Calculated properties

formula & space group & case & theory & result \\
\hline
Ra(N$_{3}$)$_{2}$ & #15 & compare: mixture & RPBE against the same mixture & energy in RPBE above the mixture of its competing phases 95 meV per atom \\
NaIO2F2 & Cmcm & - & PBE & shear modulus 13 GPa; Young's modulus 34 GPa \\
TiMn$_{2}$Pt$_{3}$Sb$_{3}$ & #38 & - & r2SCAN & density 10.87 g/cm³; energy above competing phases 333 meV/atom; cohesive energy 4.36 eV/atom; states at Fermi level 0.29 per eV per atom \\
Li$_{8}$Bi$_{2}$O$_{7}$ & #8 & - & PBEsol & magnetic moment 0.00 μB/atom \\